PET-OMAD-S+D3(BJ) (machine-learned potential) predicts that ZnHgTe2 (R3m) has an average volume per atom of 30.0 A^3/atom. revPBE predicts that Si2CGe (R3m) has an electronic DOS in a window of about ±0.4 eV centered on the Fermi energy of 0.221 states/eV per atom. DFT-PBEsol gives the (100) surface of tetragonal LiInO2 (8.7 Å thick) an ionization energy of 5.57 eV. DFT-PBEsol gives the (100) surface of TaW2Mo2 (C2/m) (19.4 Å film) a surface energy γ of 3.78 J/m^2. vdW-DF-cx gives an Al dopant on a Si site (Al(Si)) (5-fold site) in LaIrSi3 (I4mm) (site fraction 1/15) an electronic DOS in a window of about ±0.4 eV centered on the Fermi energy of 0.316 states/eV per atom. DFT-r2SCAN gives Sc2InGaN4 (Pmm2) a unit-cell edge length a of 3.184 Å, a b-axis lattice constant of 4.528 Å, a lattice constant c of 6.281 Å, a volumetric mass density of 6.060 g cm⁻³, an avg. NN distance rNN of 2.204 Å and an average distance from Ga to its 6 nearest neighbors of 2.217 Å. Experimentally, ZrN (Fm-3m) has a work function of 3.9 eV. DFT-PBE gives the (110) surface of rock-salt ZrN (Fm-3m) (9.6 Å film) a work function of 2.80 eV. DFT-PBEsol gives Sr3Fe2O5 (Immm) a formation enthalpy of -2.18 eV per atom.